Simulation summary

[PET-OMat-S+D3(BJ) (machine-learned potential)] MoS2Te2W in P-6m2, Mo-site Nb, substitution level 1/4: energy of substitution = -1.15 eV
[SevenNet-l3i5 (machine-learned potential)] ordered Rb0.25Na0.75O3 in I-42m: maximum zone-centre phonon frequency ω_max of the modelled cell = 1042 cm^-1, ΔE_mix vs. I4/mcm NaO3 and I4/mcm RbO3 = 9.063 meV per atom